kesterite SnZnCu2S4, v(Cu)^× (site 1 of 2), cell size N_atoms = 32 by GGA-PBE → average displacement of first-nearest-neighbor atoms away from the defect site -0.034 Å, largest displacement of a host atom 0.077 Å
SnSSe (P3m1), neutral Se vacancy (site 1 of 4), 36-atom cell by PBE+D3(BJ) → average displacement of first-nearest-neighbor atoms away from the defect site 0.056 Å, largest displacement of a host atom 0.584 Å